InAlNSb (P3m1), neutral Al-on-In antisite, 36-atom cell, from the pure elements | HSE06 (remark: doubtful: it includes the strain energy of another functional's geometry) | E_f: -0.80 eV